crystal  symmetry  theory  unit cell dimension a [Å]  unit cell dimension c [Å]  crystal density [g/cc]  mean distance to the closest neighbouring atom [Å]  minimum nearest-neighbour distance [Å]
ordered In₀.₅Al₁.₅NAs  P3m1  DFT (PBEsol)  3.644  12.13  4.446  2.162  1.879